Computed values

| Formula | Symmetry | System | Method | Remark | Result |
|---|---|---|---|---|---|
| CsRbNa2S2 | P4mm | lithium replacing sodium (Li_Na), 1-in-8 replacement | mBEEF | doubtful: it includes the strain energy of another functional's geometry | substitution energy -0.1 eV |
| TiTaSn | I4/mmm | - | PET-OMAD-S (machine-learned potential) | without LO-TO splitting | top optical phonon 259 cm⁻¹ |